First-principles data

According to r2SCAN, KPd2S3 in #166 has an electron mass m* in the basal (ab) plane of 0.40 m_e and an electron effective mass along c of 0.95 m_e.
At the r²SCAN shifted to the HSE06 gap level, PbCuScSe2S in #63 shows a n(0) of 3.17, a high-frequency relative permittivity of 10.1, an index of refraction at 589 nm of 3.68, a birefringence Δn at long wavelengths of 0.090, a birefringence (λ = 589 nm) of 0.157 and a direct absorption onset at α = 1 μm⁻¹ of 2.29 eV.
At the r2SCAN level, Sc5GaGe2 in I4/mcm shows a formation energy from the elements of -0.8 eV per atom.
At the r²SCAN+U level, FeIn(AsO4)2 in #119 shows an electron density-of-states effective mass of 12 m_e, an effective conduction band density of states (300 K) of 1e+21 cm⁻³, a splitting between the lowest CB and the next like-spin CB of 0.00 eV, a hole effective mass mp* of 3.6 m_e, a valence-band density-of-states effective mass of 4.7 m_e and an effective DOS Nv (T = 300 K) of 2.5e+20 cm⁻³.
According to r²SCAN+rVV10, Rb2BaUSe4 in #10 has an effective DOS Nv (T = 300 K) of 1e+20 cm⁻³, an E(VB) − E(VB−1) in the spin channel of the valence-band maximum of 0.29 eV and an energy distance to the opposite-spin VBM of 0.94 eV.
According to HSE06, BaSmTcN4 in P21/m (remark: 4f levels left out) has a calculated lowest direct bandgap of 2.73 eV.
According to r²SCAN+U, FeOF (iron oxyfluoride) in #84 has a volume of 11 A^3/atom.
According to r²SCAN+rVV10, Ba2(CN2)BrCl in Cm has a m* of holes at 3° from the normal to (100) of 7.6 m_e, a hole mass along the b-axis of 8.4 m_e and an effective mass of holes at 3° to the c-axis of 36 m_e.
At the r2SCAN level, Ca4Th3UN8 in R-3m shows a DOS(EF) (with SOC) of 0.31 per eV per atom.
At the r2SCAN level, Ni5GeAs2 in #71 shows a number of 3d electrons per nickel atom in filled states of 8.9, an occupied Ni 3d band centre relative to EF of -2.21 eV, a number of 4s electrons per germanium atom in filled states of 1.6, an occupied Ge 4s band centre relative to EF of -9.53 eV, a number of 4p electrons per germanium atom in filled states of 3.0 and an occupied Ge 4p band centre relative to EF of -4.38 eV.
According to r2SCAN, Na6AlF12 in #148 has a saturation magnetization of 0.14 T.
At the r2SCAN level, CaMg3Al2 in #12 shows a CIE L* of 88, a CIELAB a* of -1, a colour coordinate b* of -2 and a CIE 1976 a,b chroma of 2.